Computed values

Task: estimate the derived from AMSET without the carriers' screening of phonons (r2SCAN's bands fitted to HSE06's, with spin-orbit coupling), and from the phonons' Boltzmann equation (r2SCAN+rVV10) result for Cu2CdP8 (P1).
Answer: peak figure of merit with holes at 300 K for the calculated lattice 0.16